Crystal, Space group, System, Functional, Remark, E_surf [J m⁻²]
(100) tetragonal Ru2ZrSi2 surface, I4/mmm, 4.1 Å thick film, vdW-DF2, doubtful: it includes the strain energy of another functional's geometry, 1.72